First-principles data

Compound  Space group  Functional  Average distance from the P site to its 2 nearest neighbors [Å]
C₇H₅P  Pc  r2SCAN+D3(BJ)  1.726
C₂P₄O₄Se₃  C2/c  r2SCAN+D3(BJ)  1.885